Simulation summary

| crystal | space group | theory | result | lab value |
|---|---|---|---|---|
| CuTi4Zn | P4/mmm, No. 123 | r2SCAN | bulk elastic modulus 128 GPa | - |
| CrS4U | P2/m, No. 10 | HSE06 | computed band gap E_g 1.62 eV | - |
| H6PtRa2 | Cmce, No. 64 | r2SCAN | convex hull distance ΔE_hull 0.0 meV/atom; cohesive energy of the solid 3.12 eV per atom; ρ 7.61 g/cc; formation energy with SOC -0.604 eV per atom | - |
| Ca2CsKSb2 | P4mm, No. 99 | r2SCAN+rVV10 | m* of holes parallel to the (001) plane 3.3 m_0; hole effective mass along [001] 3.4 m_0 | - |
| Fr3Li2F5 | Fmm2 | r2SCAN shifted to the HSE06 gap+SOC | photon energy at which the direct absorption coefficient reaches 1 μm⁻¹ 7.02 eV; computed absorption onset relative to the band gap 0.42 eV; photon energy at which the direct absorption coefficient reaches 10 μm⁻¹ 8.11 eV; absorption coefficient at 589 nm from direct transitions 0.00 per μm; η_max of an ideal 0.5 μm thick solar cell (direct transitions only) 0.0 % | - |
| LaPdSi | P63/mmc, No. 194 | r2SCAN | V/N 22.5 A^3/atom | - |
| C3Ca4S | R3m, No. 160 | r2SCAN+rVV10 | C–C nearest-neighbor distance 1.33 Å; NN Ca–C separation 2.32 Å; NN Ca–S separation 2.81 Å | - |
| IrMgNi | Imma, No. 74 | r2SCAN | electric field gradient V_zz at Mg -0.71 ×10²¹ V/m²; Mg quadrupolar asymmetry parameter η_Q 0.61; Mg NQCC (absolute value) 3.44 MHz; max. NQR freq. (Mg) 0.970 MHz; electric field gradient V_zz at Ni 1.66 ×10²¹ V/m²; Ni quadrupolar asymmetry parameter η_Q 0.43 | - |
| Br7In3Se | P3m1, No. 156 | r2SCAN+rVV10 | computed minimum direct band gap 2.60 eV | - |
| Co4HfMo | F-43m, No. 216 | r2SCAN | Co–Co nearest-neighbor distance 2.40 Å; NN Hf–Co separation 2.82 Å; NN Mo–Co separation 2.82 Å | - |
| BaO3Sn | P21/c, No. 14 | r2SCAN | ∂E_g/∂p 48.4 meV/GPa; computed change in band gap per unit volumetric strain -5.10 eV; computed direct-gap volume deformation potential a_V -5.10 eV; bulk modulus −V(∂P/∂V) 105 GPa | BaO3Sn (cubic, Pm-3m): bulk modulus = 146 GPa (ceramic) |
| Ba3Cr2SbO9 | Ama2 | r2SCAN+U | paramagnetic Curie temperature θ_p 420 K | - |